## TiTeSe2 (Pm), +3.6% uniaxial strain along [100]
r2SCAN+D3(BJ) results
uniaxial tensile stress (negative in compression): 2.957 GPa

## Rh3Zn2Sb (P-3m1), -1.6% uniaxial strain along [11-20]
DFT-PBEsol results
remark: doubtful: the k-mesh, or the interpolation on it, may be too coarse
uniaxial tensile stress (negative in compression): 0.573 GPa